DFT results

Compound & Symmetry & Case & Method & Remark & E_surf [J/m2] \\
\hline
CePtIn & P-62m & (10-10) surface, 13.0 Å film & r²SCAN & doubtful: it includes the strain energy of another functional's geometry & 1.36 \\
(10-10) Zr2N surface & P-3m1 & 14.1-Å-thick slab & PET-OMat-S (machine-learned potential) & - & 1.87 \\
(100) Al2Ga3InP6 surface & C2 & 11.7-Å-thick slab & r2SCAN+D3(BJ)-ATM & - & 1.08 \\
(100) NiCoZr4 surface & I422 & 6.3-Å-thick slab & EAM (force field) & - & 2.13 \\